Computed values

Formula & Space group & System & Theory & Remark & Result \\
\hline
SiH2Cl2 adsorbed on Ni/Si-terminated NiSi(111) precovered with 1.9 (Cp) per nm² & - & 1.54 nm² cell & r2SCAN+rVV10//rev-vdW-DF2 & the same calculation in rev-vdW-DF2 missed its lab check on clean surfaces; an adsorbed state may be short-lived; the clean surface's cell may differ in width & change in E$_{ads}$ with respect to the pristine surface (positive = less strongly bound) -0.06 eV \\
gaseous SbH2(NH2) & - & name: amidodihydridoantimony & binary-encounter-Bethe (BEB) theory on Hartree-Fock orbitals with an ωB97M-V threshold & not checked against measurements & total electron ionization cross section at 70 eV 7.86 Å²; total electron ionization cross section at 100 eV 7.38 Å²; total electron ionization cross section at 200 eV 5.56 Å²; total electron ionization cross section at 500 eV 3.14 Å²; total electron ionization cross section at 1000 eV 1.87 Å² \\
ruthenium metal & P6$_{3}$/mmc & adsorbed atomic Cl on the (0001) surface, A-type step (close-packed, square microfacet) on the unreconstructed stepped (01$\bar{1}$9) surface, terraces averaging 10.5 Å in width between alternating A- and B-type steps, Cl adsorbed in an fcc hollow at the terrace center, coordinated to 3 terrace Ru, 1 Cl per 8.1 Å of step length & PBEsol & - & Δz above the unrelaxed top layer of the terrace 1.83 Å; minimum Cl-Ru distance 2.43 Å \\
(0001) face of beta-Si$_{3}$N$_{4}$ bearing 6.0 chlorine atoms and 6.0 NH groups per square nanometer & - & etch step (*N)2(*NH)SiCl + HF(g) + NH3(g) → (*N)2(*NH)SiF + HCl(g) + NH3(g) (HF replacing Cl, with NH3 as the proton's relay), in-plane cell area of 1.50 nm² & rev-vdW-DF2//r2SCAN+rVV10 & r2SCAN+rVV10 missed its lab check on barriers; a higher saddle may lie on the way; the saddle covers only a later part of the step & activation barrier relative to the adsorbed reactants 0.88 eV; energy of the transition state with respect to the infinitely separated reactants -0.05 eV; overall activation energy (maximum energy rise from any state to any later state, desorption included) 0.92 eV \\
the gas-phase reaction TiCl(OMe)3 → TiCl(OMe)2 + OMe & - & - & a collision-limit estimate on CCSD(T)//PBE0-D3(BJ) & not checked against measurements & log10 of the upper limit to the high-pressure-limit rate constant (s⁻¹) at 200 °C -24.5; log10 of the upper limit to the high-pressure-limit rate constant (s⁻¹) at 300 °C -16.8; log10 of the upper limit to the high-pressure-limit rate constant (s⁻¹) at 400 °C -11.3 \\
Ne + Ca system (two neutral atoms in free space) & - & most stable electronic state found, E = 0 for the dissociated atoms & scalar-relativistic CCSD(T) & not checked against measurements & interaction energy at a separation of 0.9 Å 71.77 eV; interaction energy at a separation of 1 Å 49.87 eV; interaction energy at a separation of 1.1 Å 34.89 eV; interaction energy at a separation of 1.2 Å 24.00 eV; interaction energy at a separation of 1.3 Å 16.19 eV; interaction energy at a separation of 1.4 Å 10.76 eV \\
an adlayer of atomic B on Ni(111) & - & 0.85 nm² cell & r2SCAN+rVV10//rev-vdW-DF2 & not checked against measurements; lies above a mixture of thinner and denser layers in rev-vdW-DF2 & mean formation energy per adsorbate at 16.5 per nm², against BH$_{3}$(g) and H$_{2}$(g) -1.12 eV; mean formation energy per adsorbate at 18.9 per nm², against BH$_{3}$(g) and H$_{2}$(g) -1.12 eV \\
CaNiN & P42/mmc & r2SCAN structure & LAK + Boltzmann transport with a constant mean free path & the same calculation in r2SCAN missed its lab check; so anisotropic that a polycrystal's value can lie far from the mean; numerically unsure, as it hardly conducts in one direction & Hall carrier concentration n$_{H}$ at 295 K (from the magnitude of the mean R$_{H}$) 3.11 ×10²² cm⁻³ \\
L12 Ag$_{3}$Mg & - & - & LAK & not checked against measurements & ρ₀λ figure of merit in the constant-mean-free-path approximation 8.62 ×10⁻¹⁶ Ω m² \\
surface reaction CH$_{3}$NH_ads → CH$_{2}$NH_ads + H_ads on single-crystal Ir(111) & - & - & harmonic transition-state theory on r2SCAN+rVV10//rev-vdW-DF2 & the same calculation in rev-vdW-DF2 missed its lab check on barriers & log10 of the forward rate constant in s⁻¹ at 200 °C 8.5; log10 of the forward rate constant in s⁻¹ at 300 °C 9.3; log10 of the forward rate constant in s⁻¹ at 400 °C 9.8; lg(k$_{rev}$/s⁻¹) at 300 °C, site-normalised, unit coverages 5.3 \\
otherwise clean 2×1-reconstructed Si(001) with one Ga atom at the closest like top site that shares no bond with the site & - & reaction Cl* + H* → HCl(g) (recombinative desorption) at the two atoms of one dimer (Si-Cl and Si-H), surface supercell of 2.36 nm² & r2SCAN+rVV10 & this method missed its lab check on barriers; a lower path may exist; no saddle was found & activation barrier 2.93 eV \\
one Na atom on free-standing monolayer h-BN with a six-atom hole (one ring) whose 6 rim atoms each carry one H & - & saddle-point geometry for through-sheet diffusion & r2SCAN+rVV10 & - & deformation energy, E$_{def}$, of the 2D sheet 1.01 eV \\
aqueous-phase Ga–P bond scission in the GaP cluster model Ga(OH)$_{2}$(H$_{2}$O)-PH$_{2}$ by CH3COOH & - & 3 additional explicit waters, etchant concentration 1 mol L⁻¹, via initial coordination of the entering ligand to the metal, not the lowest route located & ωB97M-V/C-PCM//B3LYP-D4 & this method missed its lab check; the metal has fewer neighbors than in many solids, so may react far more easily than its film; the metal may hold too few waters; ωB97M-V's barriers on metals are below measured ones & Δ‡G at 25 °C (greatest increase from the reactants or any preceding local minimum) 88.0 kJ mol⁻¹ \\
freestanding TiO$_{2}$ thin film with (001) surfaces and 4 cation layers derived from the orthorhombic α-PbO$_{2}$-type structure (Pbcn) & - & bare slab, Miller indices for a 4.5 × 5.5 × 4.9 Å cell & LDA on r2SCAN+rVV10 geometries & not checked against measurements & surface energy σ (mean of both faces) 1.41 J/m2; abs(E$_{vac}$(top face) − E$_{vac}$(bottom face)) 0.00 eV \\
the reaction SiCl3CH3* → SiCl2CH3* + Cl* on Si-terminated CoSi2(111) & - & - & rev-vdW-DF2 & this method missed its lab check & barrier height from the adsorbed reactant to the transition state 1.01 eV; transition-state energy relative to the gas-phase reactant 0.60 eV \\
amorphous InGaZnO$_{4}$ cooled from the melt at 3 K/ps & - & Ga atom (neighbours O at 1.81, 1.83 and 1.89 Å; H at 1.65 Å; nearest metal Zn at 3.04 Å; 1.65 Å from the defect) at an O vacancy holding one H (charge +1; as H on metal; the missing O was bonded to 2 In and 1 Ga; nearest metals Ga at 1.9 Å, In at 2.0 Å, In at 2.4 Å, Ga at 3.3 Å and Zn at 3.4 Å) & HSE06 ΔSCF on r2SCAN geometries & not checked against measurements; a learned potential made the glass; without the cell's charged background, about 0.2 eV higher per unit of positive charge & Ga 2p binding energy relative to the average for gallium in the defect-free film 0.29 eV \\
gas-phase dissociative electron attachment e⁻ + BCl3(NCMe) → BCl3⁻ + MeCN & - & NCMe: acetonitrile & PBE0-D3(BJ)//ωB97X-D3(BJ) & not checked against measurements & thermochemical onset at 0 K -0.19 eV \\
N-substituted o-Hf$_{0.5}$Zr$_{0.5}$O$_{2}$ (Pca2₁, polar) with N on 3.12% of anion sites and compensating vacancies on 1.56% of O sites & - & at zero stress, single quasirandom Hf$_{16}$Zr$_{16}$O$_{61}$N$_{2}$ supercell without domain walls, tensor axes: 1 long axis, 3 along P (P = 0 in fluorite) & PBEsol & not checked against measurements & 33 component of the piezoelectric strain tensor d -1.4 pm/V; 31 component of the piezoelectric strain tensor d -1.9 pm/V; 32 component of the piezoelectric strain tensor d -2.4 pm/V; 15 component of the piezoelectric strain tensor d -2.1 pm/V; 24 component of the piezoelectric strain tensor d 8.6 pm/V; d33,f piezo coefficient of a clamped thin film (c-axis direction) -2.85 pm/V \\
silicon & - & Cd$_\text{Si}$ & DD-RSH-CAM & - & d$_{min}$(Cd–Si), q = +1 2.49 Å; Δr(Cd) from the lattice site, q = +1 0.08 Å; d$_{min}$(Cd–Si), q = 0 2.46 Å; Δr(Cd) from the lattice site, q = 0 0.07 Å; d$_{min}$(Cd–Si), q = -1 2.46 Å; Δr(Cd) from the lattice site, q = -1 0.04 Å \\
gaseous Ti(iPr)Cl3⁺ & - & doublet, cation of: trichloro(isopropyl)titanium & ωB97X-D3(BJ) & - & zero-point vibrational energy 2.595 eV \\
Si-doped polar orthorhombic HfO$_{2}$ (Pca2₁) with Si on 6.25% of cation sites & - & 0% biaxially strained (111) film, disorder represented by a single Hf$_{30}$Si$_{2}$O$_{64}$ SQS, concerted polarization flip via Pbcm as the oxygens pass between cations from one side of their plane to the other & r2SCAN+rVV10 & this method missed its lab check; real films switch at far lower fields & intrinsic coercive field from max. dE/dP along the path, forward switching 19.7 MV/cm; intrinsic switching field from the maximum slope of the energy path, backward 20.5 MV/cm \\
bare TiN(100) & - & reaction Ru(EtCp)(dmpd) → Ru(dmpd)* + EtCp* (Ru(EtCp)(dmpd) = (2,4-dimethylpentadienyl)(ethylcyclopentadienyl)ruthenium) at a full inhibitor layer of butanethiol (bound by BuSH → C4H9S* + ½ H2; 5.6 per nm²), less one molecule per cell,, 1.78 nm² cell & rev-vdW-DF2//r2SCAN+rVV10 & not checked against measurements; from a constrained structure, not a true saddle; the reference layer relaxed to a lower form & energy of the transition state with respect to the separated reactants 6.20 eV; shift of the transition-state energy by the inhibitor, inhibited less uninhibited surface, each at its best site 5.58 eV \\
a-Si:H with 10 at.% H (H$_{12}$Si$_{108}$ model) & - & reaction Si-Si + H2 → Si-H + H-Si of one molecule with one Si-Si bond, one 2.34 Å Si–Si′ bond selected for low TS energy, attacked Si with 4 Si nearest neighbors, leaving Si′ with 4, ∠Si–Si′–Si = 93°, 104°, 139° from this bond & r2SCAN+rVV10 & not checked against measurements; a learned potential made the glass; some cells of the glass have a lower form & pre-reactive complex energy relative to the separated reactants (free molecule and empty glass) 0.23 eV \\
As-doped 4H-SiC (P6₃mc, 3.0×10²¹ cm⁻³, 6.25% of Si sites substituted) & - & neutral dopant in a periodic supercell, quasi-cubic site with 4 C neighbors, undoped r2SCAN lattice parameters, 3m site symmetry, without SOC & HSE06 on r2SCAN geometries & this method missed its lab check; another form is close in energy, and other methods may prefer it & computed bandgap shift upon doping, measured between the host-like band edges -0.117 eV \\